MACE-MPA-0+D3(BJ) (machine-learned potential) gives ordered In$_{0.75}$Ga$_{0.25}$As$_{0.5}$Sb$_{0.5}$ in P$\bar{4}$m2 an elastic constant C44 of 30.91 GPa, a Poisson's ratio (Hill average) of 0.328, a Vickers hardness (empirical estimate) of 3.081 GPa, a longitudinal speed of sound in a polycrystal of 3.788 km/s, a transverse speed of sound in a polycrystal of 1.917 km/s and an elastic Debye temperature of 205.5 K.
MACE-MPA-0 (machine-learned potential) gives Sn$_{2}$BiTaO$_{6}$ in Fm$\bar{3}$m (remark: without LO-TO splitting) a highest zone-center phonon frequency of 798 cm⁻¹.
HSE06 gives WOSe in P$\bar{6}$m2 (-4.5% [0001] uniaxial strain) (remark: doubtful: the step to a band edge, which was taken from another method's bands, may not hold here) a calculated band gap of 0.0 eV.
HSE06@PBE predicts that a sheet of Mo2SSe3 (remark: doubtful) has an ionization potential of 5.4 eV.
r2SCAN gives ordered Ta$_{0.5}$Nb$_{0.5}$C in P$\bar{6}$m2 (optimized at 5 GPa from an initial P$\bar{6}$m2 cell) a density of states within about 0.2 eV of the Fermi level of 0.414 states/eV per atom and a mean Fermi velocity of 6.369 10⁵ m/s.
r2SCAN gives MoSTe in R3m (-0.8% (0001) biaxial strain) a calculated smallest direct gap of 1.501 eV.
revPBE gives NaYBi in I4/mmm (-1.5% biaxial strain in the (001) plane) a volume of 30 Å³ per atom.
LDA predicts that AuInO2 in R-3m has a lowest optical phonon at the zone centre (negative if imaginary) of 93.45 cm⁻¹.
PBEsol predicts that a sheet of NbS2 (-1.5% biaxial strain in its plane) has a mean distance to the nearest neighbour of 2.453 Å, a height between the outermost atoms of 3.127 Å, a shortest distance from Nb to its first shell of neighbours of 2.453 Å and a longest distance from Nb to its first shell of neighbours of 2.453 Å.
r2SCAN predicts that Sr2MgWO6 in I4/m (-2% biaxial strain in the (001) plane) has a static dielectric constant of 19.
r2SCAN predicts that Mn$_{2}$VCr$_{3}$O$_{8}$ in C2/m has a largest spin moment on one atom of 4.440 μB.
LDA predicts that spinel cadmium chromium sulfide (in the ferromagnetic phase) has a formation energy of -0.7 eV per atom.